DFT results

compound  symmetry  functional  average nearest-neighbor distance around Ta (CN = 12) [Å]
TaNbAu3  No. 63  r2SCAN  2.895